Computed values

Si(100)-(2×1), with one Cl on each dimer atom, etch step (*Si)2(*SiCl)GeCl + Cl(g) → Ge-Cl-Si, with the radical bridging the two atoms whose bond has parted (Cl• breaking the Ge-Si dimer bond, from the Ge side; Ge in place of the reacting Si atom), 1.18 nm² cell | r²SCAN+rVV10 (remark: its electronic state is in doubt; other bonds change too; without the halogen atom's spin-orbit coupling) | zero-point energy correction to the reaction energy, from separated reactants to product 0.04 eV